DFT results

| Compound | Symmetry | Case | Functional | Remark | Result |
|---|---|---|---|---|---|
| V-Zn-Fe compound V₂Zn₅Fe | C222 | using the V₂AlZn₅ cell parameters | LDA | doubtful | mean density of states in a window of roughly ±0.2 eV centred on E_F 0.925 states/eV per atom; degree of spin polarisation around E_F -18.78 %; largest local magnetic moment (spin contribution) 2.091 μB |
| Rh2PtCuAl4 | C222 | - | r2SCAN+SOC | - | mean density of states in a window of roughly ±0.2 eV centred on E_F 0.297 states/eV per atom |
| Y-Al-Ga compound YAlGa | P6̄m2 | using the YAlSi cell parameters | GAM | doubtful: it relaxed to a cell whose proportions differ from the given one's by over 8% | mean density of states in a window of roughly ±0.2 eV centred on E_F 0.339 states/eV per atom; ⟨v_F⟩ 7.225 10⁵ m/s; intraband plasma frequency ω_p (isotropic average) 5.087 eV; basal-plane Drude plasma energy ħω_p 4.628 eV; c-axis unscreened plasma energy 5.900 eV; (ρλ)_avg over directions 14.06 10⁻¹⁶ Ω m² |
| Pt1 Se2 Te2 Zr1 | P3m1 | - | optB88-vdW | - | mean density of states in a window of roughly ±0.2 eV centred on E_F 0.230 states/eV per atom |
| Ge1 Te1 Y1 | P4/nmm | - | optB88-vdW | - | mean density of states in a window of roughly ±0.2 eV centred on E_F 0.552 states/eV per atom |
| TiIrAl3 | P3m1 | - | WC | - | mean density of states in a window of roughly ±0.2 eV centred on E_F 0.575 states/eV per atom |
| ordered YSi₀.₇₅Ge₀.₂₅ | Cm | - | MS1 | - | mean density of states in a window of roughly ±0.2 eV centred on E_F 0.471 states/eV per atom |
| VTi₃C₄ (vanadium titanium carbide) | I4/mmm | - | rev-vdW-DF2 | - | mean density of states in a window of roughly ±0.2 eV centred on E_F 0.326 states/eV per atom |
| NbV2Rh3 | P4/mmm | - | PBEsol | - | mean density of states in a window of roughly ±0.2 eV centred on E_F 0.990 states/eV per atom; Hill-averaged shear modulus G_H 101.0 GPa; isotropic Young's modulus in the Voigt–Reuss–Hill (VRH) scheme 267.4 GPa; elastic constant C11 431.6 GPa; elastic constant C12 125.1 GPa; elastic constant C13 190.3 GPa |
| V-Ir compound VIr | P4/mmm | using the VNi cell parameters | HISS+SOC | - | mean density of states in a window of roughly ±0.2 eV centred on E_F 0.670 states/eV per atom; ⟨v_F⟩ 7.292 10⁵ m/s |
| V₂AlC MAX phase | - | uniaxially strained by -3% along [112̄0], zero transverse strain | PBEsol | - | mean density of states in a window of roughly ±0.2 eV centred on E_F 0.531 states/eV per atom; E_strained − E_unstrained 12.82 meV atom⁻¹; longitudinal stress in uniaxial tension (+) or compression (−) -11.86 GPa |
| Ba-Ca-Au-Ag compound BaCaAu₂Ag₂ | P3̄m1 | P = 8 GPa | LDA | - | mean density of states in a window of roughly ±0.2 eV centred on E_F 0.309 states/eV per atom |
| RbAgAlF₆ (rubidium silver aluminum fluoride) | C2 | using the RbAgGaF₆ cell parameters | PBEsol+D3(BJ) | doubtful: the average over energy may be far from the value at the Fermi level itself, and can even change the other way | mean density of states in a window of roughly ±0.2 eV centred on E_F 0.682 states/eV per atom |
| Co₆N (cobalt nitride) | P3̄1m | - | PBEsol+SOC | - | mean density of states in a window of roughly ±0.2 eV centred on E_F 1.242 states/eV per atom; largest local magnetic moment (spin contribution) 1.481 μB; maximum absolute local orbital moment 0.060 μB |
| LiSrZnF₆ (lithium strontium zinc fluoride) | P312 | - | WC | - | mean density of states in a window of roughly ±0.2 eV centred on E_F 1.058 states/eV per atom |
| Mg-Y-Zn compound MgYZn₄ | Immm | - | r2SCAN | - | mean density of states in a window of roughly ±0.2 eV centred on E_F 0.397 states/eV per atom |
| BaNaMg2In2 | P-3m1 | on the lattice of BaCaMg2In2 | vdW-DF-cx | - | mean density of states in a window of roughly ±0.2 eV centred on E_F 0.685 states/eV per atom |
| ordered Sn₀.₄Si₀.₂Ge₀.₄ | R3m | P = 8 GPa | r2SCAN+SOC | - | mean density of states in a window of roughly ±0.2 eV centred on E_F 0.107 states/eV per atom |
| ordered CuIn₀.₂Al₀.₈ | P4/mmm | - | TM | doubtful: the cell isn't fully relaxed | mean density of states in a window of roughly ±0.2 eV centred on E_F 0.283 states/eV per atom |
| Zr3W2 | I4/mmm | on the lattice of Ta3W2 | AM05 | - | mean density of states in a window of roughly ±0.2 eV centred on E_F 1.421 states/eV per atom |
| Hf-Pt-Ni compound HfPtNi₂ | P4/mmm | using the HfPtPd₂ cell parameters | r2SCAN | - | mean density of states in a window of roughly ±0.2 eV centred on E_F 0.297 states/eV per atom; ⟨v_F⟩ 2.516 10⁵ m/s; largest local magnetic moment (spin contribution) 0.000 μB |
| LaCoP (lanthanum cobalt phosphide) | I4₁md | - | WC | - | mean density of states in a window of roughly ±0.2 eV centred on E_F 1.021 states/eV per atom |
| Pt-Ag-Cu-Al compound PtAg₂CuAl₄ | P3m1 | - | vdW-DF3-opt2 | - | mean density of states in a window of roughly ±0.2 eV centred on E_F 0.183 states/eV per atom |
| Ag4Zn2InGa | Cmmm | -0.75% uniaxial strain along [001] | PBEsol | - | mean density of states in a window of roughly ±0.2 eV centred on E_F 0.282 states/eV per atom |
| Ba-Ca-Cu-Ga compound BaCaCu₂Ga₂ | P3̄m1 | - | optB88-vdW | - | mean density of states in a window of roughly ±0.2 eV centred on E_F 0.805 states/eV per atom |
| BaIn₂H₂ (barium indium hydride) | P3̄m1 | - | HSEsol | - | mean density of states in a window of roughly ±0.2 eV centred on E_F 0.031 states/eV per atom; Hill-averaged shear modulus G_H 34.55 GPa; isotropic Young's modulus in the Voigt–Reuss–Hill (VRH) scheme 80.28 GPa; elastic constant C11 112.3 GPa; elastic constant C12 26.50 GPa; elastic constant C13 16.50 GPa |
| BaAgZnIn | R3m | - | TM | - | mean density of states in a window of roughly ±0.2 eV centred on E_F 0.767 states/eV per atom; ⟨v_F⟩ 3.917 10⁵ m/s |
| Zr-V-Mo compound Zr₂VMo₂ | R3̄m | using the Ti₂VMo₂ cell parameters | BLYP | - | mean density of states in a window of roughly ±0.2 eV centred on E_F 1.095 states/eV per atom |
| Ru-Al compound Ru₂Al₃ | P3̄m1 | - | LDA | - | mean density of states in a window of roughly ±0.2 eV centred on E_F 0.355 states/eV per atom |
| Hf-Ru-Rh-Al compound HfRuRhAl | F4̄3m | - | r2SCAN | - | mean density of states in a window of roughly ±0.2 eV centred on E_F 0.057 states/eV per atom; Hill-averaged shear modulus G_H 119.2 GPa; isotropic Young's modulus in the Voigt–Reuss–Hill (VRH) scheme 302.3 GPa; elastic constant C11 392.9 GPa; elastic constant C12 128.7 GPa; elastic constant C44 111.4 GPa |
| Co-Ni-Cu compound CoNi₂Cu | P4/mmm | - | PBEsol+SOC | - | mean density of states in a window of roughly ±0.2 eV centred on E_F 0.850 states/eV per atom; largest local magnetic moment (spin contribution) 1.687 μB; maximum absolute local orbital moment 0.077 μB |
| MgAgAs (magnesium silver arsenide) | P4/nmm | - | LDA | - | mean density of states in a window of roughly ±0.2 eV centred on E_F 0.103 states/eV per atom |